DFT results

Rb₂CrBr₄ (space group P4/mmm, #123) was studied in r²SCAN+rVV10, where its density equals 3.51 g/cm³, its energy above competing phases equals 36 meV/atom and its cohesive energy equals 3.17 eV/atom. Na3GaP2 (space group I-42d) was studied in r²SCAN, where its volume equals 21.1 Å³/atom. CaAgBi (space group P6₃/mmc, #194) was studied in r²SCAN, where its volume equals 27.3 Å³/atom. Within GGA-PBE, Rb2MnGaO4 (space group I-4) is found to have a largest atomic moment of 2.98 μB, a magnetisation of 0.00 T and a lead of parallel spins over the best other order of -9.6 meV per magnetic atom. Within PBEsol+DMFT at 600 K with a fixed double counting, Na₂NiSe₂ (space group C2/m, #12) (double counting: fixed, kelvin: 600) is found to have a magnetic ions' share of the states at the poorer edge of the gap by DMFT, taken as 0 if there is no gap or a wide band sets it of 0.0 %. NaBeAs (space group P4/nmm, #129) was studied in GGA-PBE, where its computed band gap equals 1.34 eV. Within r²SCAN, MnRhIr₂Si₂ (space group Pm, #6) is found to have an energy above competing phases of 28 meV/atom and a states at Fermi level of 0.41 per eV per atom. Fe₆Al₂C (space group Fm-3m, #225) was studied in r²SCAN, where its net magnetic moment equals 0.00 μB/atom. Within r²SCAN+rVV10, Tl₂PtSnSe₄ (space group I4/mcm, #140) is found to have a net magnetic moment of 0.00 μB/atom. BeB₂O₄ (space group C2/c, #15) was studied in r²SCAN+rVV10, where its shear modulus equals 40 GPa and its Young's modulus equals 98 GPa. TiNbF₈ (space group Cmmm, #65) was studied in r²SCAN, where its density equals 3.80 g/cm³, its energy above competing phases equals 40 meV/atom and its cohesive energy equals 5.24 eV/atom. Hf₂Ta₂N₃ (space group R-3m, #166) (no spin) was studied in r²SCAN, where its density equals 14.61 g/cm³, its cohesive energy equals 7.59 eV/atom and its states at Fermi level equals 0.37 per eV per atom. Li2MnSiO4 (space group Cc) was studied in r²SCAN+U, where its computed band gap equals 3.38 eV. Within r²SCAN+rVV10, AlTa3WTe4 (space group Ima2) (no spin) is found to have a density of 8.93 g/cm³, a cohesive energy of 5.57 eV/atom and a states at Fermi level of 0.106 per eV per atom. SrHgSn (space group P6₃/mmc, #194) was studied in r²SCAN+rVV10, where its bulk modulus equals 42 GPa. Within r²SCAN, CaLa₂P₂ (space group I4/mmm, #139) is found to have a formation energy of -1.42 eV/atom.